{"compound": "C2H4K2N8O2", "space_group": "P21/c", "method": "r2SCAN+rVV10", "electron density of states mass [m_e]": 8.2, "effective density of conduction states at 300 K [per cm³]": 5.9e+20, "distance to the next conduction band [eV]": 0.00, "hole mass [m_e]": 7.0, "hole density of states mass [m_e]": 9.0, "effective density of valence states at 300 K [per cm³]": 6.8e+20}
{"compound": "Mg3MnO4", "space_group": "Cmmm", "method": "r2SCAN+U", "electron density of states mass [m_e]": 0.36, "effective density of conduction states at 300 K [per cm³]": 5.3e+18, "distance to the next conduction band of its spin [eV]": 1.33, "hole mass [m_e]": 2.6, "hole density of states mass [m_e]": 6.6, "effective density of valence states at 300 K [per cm³]": 4.3e+20}
{"compound": "hexagonal NaKCs4Sb2", "space_group": "P-6m2", "method": "r2SCAN+rVV10", "electron density of states mass [m_e]": 0.20, "effective density of conduction states at 300 K [per cm³]": 2.2e+18, "distance to the next conduction band [eV]": 1.45, "hole mass [m_e]": 3.3, "hole density of states mass [m_e]": 5.7, "effective density of valence states at 300 K [per cm³]": 3.4e+20}
{"compound": "monoclinic NpBa2O5", "space_group": "C2/c", "method": "r²SCAN", "electron density of states mass [m_e]": 7.8, "effective density of conduction states at 300 K [per cm³]": 5.4e+20, "distance to the next conduction band of its spin [eV]": 0.05, "hole density of states mass [m_e]": 36, "effective density of valence states at 300 K [per cm³]": 5.5e+21, "distance to the next valence band of its spin [eV]": 0.71}
{"compound": "monoclinic SrPtS2O8", "space_group": "C2/m", "method": "r²SCAN", "electron density of states mass [m_e]": 11, "effective density of conduction states at 300 K [per cm³]": 9.4e+20, "distance to the next conduction band [eV]": 3.60, "hole mass [m_e]": 4.1, "hole density of states mass [m_e]": 9.5, "effective density of valence states at 300 K [per cm³]": 7.3e+20}
{"compound": "trigonal WIn2Ba3O9", "space_group": "P-3m1", "method": "r²SCAN", "electron density of states mass [m_e]": 9.3, "effective density of conduction states at 300 K [per cm³]": 7.1e+20, "distance to the next conduction band [eV]": 0.09, "hole mass [m_e]": 3.0, "hole density of states mass [m_e]": 6.8, "effective density of valence states at 300 K [per cm³]": 4.5e+20}
{"compound": "monoclinic NpAgLiO5", "space_group": "C2/c", "method": "r²SCAN", "electron density of states mass [m_e]": 4.6, "effective density of conduction states at 300 K [per cm³]": 2.5e+20, "distance to the next conduction band of its spin [eV]": 0.08, "hole mass [m_e]": 2.0, "hole density of states mass [m_e]": 2.7, "effective density of valence states at 300 K [per cm³]": 1.1e+20}
{"compound": "Li2Sr2UTe5", "space_group": "C2/m", "method": "r2SCAN+rVV10", "electron density of states mass [m_e]": 6.1, "effective density of conduction states at 300 K [per cm³]": 3.8e+20, "distance to the next conduction band of its spin [eV]": 0.40, "hole mass [m_e]": 0.96, "hole density of states mass [m_e]": 1.5, "effective density of valence states at 300 K [per cm³]": 4.7e+19}
{"compound": "monoclinic DyPm2Cs3Se6", "space_group": "C2/m", "method": "r2SCAN+rVV10", "electron density of states mass [m_e]": 1.2, "effective density of conduction states at 300 K [per cm³]": 3.3e+19, "distance to the next conduction band [eV]": 0.48, "hole mass [m_e]": 0.80, "hole density of states mass [m_e]": 1.5, "effective density of valence states at 300 K [per cm³]": 4.5e+19}
{"compound": "SrPb2Br6", "space_group": "R-3m", "method": "r2SCAN+rVV10", "electron density of states mass [m_e]": 0.68, "effective density of conduction states at 300 K [per cm³]": 1.4e+19, "distance to the next conduction band [eV]": 0.12, "hole mass [m_e]": 2.0, "hole density of states mass [m_e]": 3.4, "effective density of valence states at 300 K [per cm³]": 1.6e+20}
{"compound": "trigonal PbLi2Cs3F9", "space_group": "P-3m1", "method": "r²SCAN", "electron density of states mass [m_e]": 1.5, "effective density of conduction states at 300 K [per cm³]": 4.6e+19, "distance to the next conduction band [eV]": 4.59, "hole mass [m_e]": 5.5, "hole density of states mass [m_e]": 11, "effective density of valence states at 300 K [per cm³]": 8.9e+20}
{"compound": "rhombohedral ScAgTl2Cl6", "space_group": "R-3", "method": "r2SCAN+rVV10", "electron density of states mass [m_e]": 2.9, "effective density of conduction states at 300 K [per cm³]": 1.3e+20, "distance to the next conduction band [eV]": 0.05, "hole mass [m_e]": 1.9, "hole density of states mass [m_e]": 9.5, "effective density of valence states at 300 K [per cm³]": 7.3e+20}